{"formula": "La3YFe4O12", "sg": "Pm", "xc": "r2SCAN+U shifted to the HSE06 gap", "real part of the refractive index for E ∥ b at 589 nm": 2.29, "n (λ = 589 nm, E at 26° to c)": 2.31, "principal refractive index at 589 nm (27° from a)": 2.32}